Calculated properties

rhombohedral perovskite HgTiO3 [R-3c]; r2SCAN (remark: has imaginary modes; without LO-TO splitting); highest Γ-point phonon frequency: 759 cm⁻¹